DFT results

crystal  space group  system  method  remark  result
zinc-blende GaP  F-43m  Hf on Ga's site, charge 0, spin 1/2, about D2 symmetry, nucleus: P with 4 Ga at 2.35 to 2.36 Å, 5.97 Å from the atom with the most spin, mean of 4 alike  PBEsol on HSE06 geometries  the isotropic part lacks core polarization; in a test radical the isotropic part was over 25% off the all-electron value  isotropic ³¹P hyperfine coupling a 7.08 MHz; axial ³¹P hyperfine coupling b (A∥ = a + 2b) 0.77 MHz
amorphous phase of InGaZnO4 (3 K/ps quench)  -  O atom (bonded to 1 In, 1 Ga and 2 Zn; 3.63 Å from the defect) at an O vacancy holding one H (charge -1; as H on metal; the missing O was bonded to 1 In, 1 Ga and 1 Zn; nearest metals Zn at 1.7 Å, In at 2.0 Å, Ga at 2.6 Å, Ga at 3.4 Å and Ga at 3.6 Å)  r2SCAN  such values missed their lab check; a learned potential made the glass; metals trap two of the electrons, and in HSE06 such forms are almost never as stable as charge +1  quadrupole coupling C_Q of ¹⁷O 2.12 MHz; field-gradient asymmetry η 0.29